DFT results

[DFT-HSE06] Li2 O3 Ta1 in #12, neutral O vacancy defect (site 1 of 2), 36-atom cell, chemical potentials of the pure elements (remark: doubtful: it includes the strain energy of another functional's geometry): energy of formation = 6.25 eV
[HSEsol] Hg2 Mg1 Se3 in #44: calculated bandgap = 0.86 eV
[mBEEF] InGaAs2 in Cmmm (remark: doubtful: it includes the strain energy of another functional's geometry): formation energy referenced to the P42/mnm phases of InAs and GaAs = 14.79 meV atom⁻¹
[HISS+SOC] dihafnium sulfide (Hf₂S) in #164, (112̄0) surface, 8.5 Å thin film: electron work function = 3.14 eV
[DFT-r2SCAN] (101)-oriented Al3 Ni2 Pd1 surface in #123, 8.3 Å thin film: density of states N(E) averaged over approximately E_F ± 0.2 eV = 0.515 states/eV per atom
[DFT-HSE06] titanium digermanide (TiGe₂) in #180: density of states N(E) averaged over approximately E_F ± 0.4 eV = 0.339 states/eV per atom
[DFT-PBEsol] Ag6 Ni1 Zn1 in #123: density of states N(E) averaged over approximately E_F ± 0.4 eV = 0.403 states/eV per atom
[vdW-DF2] Ge4 Pt4 Y3 in #12: density of states N(E) averaged over approximately E_F ± 0.4 eV = 0.424 states/eV per atom
[mBEEF] Mn3 Ti2 V6 Zr1 in #71: volume per atom = 13.6 Å³ per atom
[DFT-PBEsol] Cu4 Li1 Zr1 in #216: density of states N(E) averaged over approximately E_F ± 0.4 eV = 0.540 states/eV per atom
[HSEsol] Hf1 S2 Te2 V1 in #10, Sb replacing Te, 1/8 substitution: M_tot per cell = 5.987 μ_B, max. atomic spin moment m_s = 1.729 μ_B
[DFT (LDA)] Al7 Cu1 in #8, In replacing Al (next to 8 Al and 4 Cu), 1/42 substitution: density of states N(E) averaged over approximately E_F ± 0.4 eV = 0.346 states/eV per atom
[r2SCAN+rVV10] Au3 In4 Sb2 in #156, Ni replacing Au (next to 7 In and 1 Sb), 1/12 substitution: energy of substitution = 0.03 eV
[DFT (LDA)] Ag1 Ir3 Sc4 in #166 (remark: doubtful: it includes the strain energy of another functional's geometry): ΔE_f = -0.88 eV atom⁻¹
[DFT-PBEsol] KLaGeSe4 in P21, neutral K interstitial, 28-atom cell, from the pure elements: energy of formation = -0.30 eV
[HISS] C1 S1 Sc4 Se2 in #65: transverse sound velocity v_t of the polycrystalline aggregate = 3.995 km s⁻¹, Θ_D (elastic) = 504.4 K
[DFT-PBEsol] (311)-oriented L12 TiIr₃ surface, 6.9 Å thin film: density of states N(E) averaged over approximately E_F ± 0.2 eV = 0.994 states/eV per atom
[DFT (LDA)] (110)-oriented Ga2 Se1 Si1 surface in #122, 8.0 Å thin film (remark: doubtful: it includes the strain energy of another functional's geometry): surface energy σ = 0.78 J/m^2
[DFT-r2SCAN] Cu1 Ge2 Ir1 La1 in #119, Pd replacing Ir, 1/5 substitution: cell length a = 4.267 angstrom, lattice parameter c = 10.27 angstrom, mean distance between the dopant and its 4 nearest neighbours = 2.522 angstrom, ΔV_atom/V_atom = 0.545 %
[DFT (LDA)] Cr2 Sc1 Te4 in #12: total magnetic moment per atom = 0.95 Bohr magnetons per atom
[PBEsol+U] calcium metavanadate (CaV₂O₆) in #12, W replacing vanadium, 1/6 substitution: M_tot per cell = 1.001 μ_B, max. atomic spin moment m_s = 0.517 μ_B
[DFT-r2SCAN] A15 Cr₃Rh in #223, Fe replacing Cr, 1/24 substitution (remark: doubtful): degree of spin polarisation around E_F = 4.26 %, M_tot per cell = 4.931 μ_B, max. atomic spin moment m_s = 2.780 μ_B
[DFT-r2SCAN] Nb2 Se3 Ta1 in #155: bulk modulus B = 164 GPa
[DFT-r2SCAN] Fr2 Rb1 Sb1 in #194, Bi replacing Sb, 1/8 substitution: cell length a = 6.486 angstrom, lattice parameter c = 12.29 angstrom, mean distance between the dopant and its 11 nearest neighbours = 4.118 angstrom, ΔV_atom/V_atom = 0.622 %